Simulation summary

- am-HfO2 with a surface OH concentration of 6.7 per nm², surface Hf atom (bonded to 6 O and H; 3.0 Å below the adsorbate-free surface's top heavy atom) beside intact adsorbed SiH3Cl, surface coverage 0.84 nm⁻²: HSE06 ΔSCF on r²SCAN+rVV10 geometries (remark: its lab check passed, but had no case like this; one small patch, and a learned potential made the glass; its calibration, in a metal, may not carry over; at best metastable, as a reacted form is lower; less sure for a transition metal in a compound) BE(Hf 4f7/2) relative to E_vac of the surface prior to adsorption (single-line experimental calibration) 20.79 eV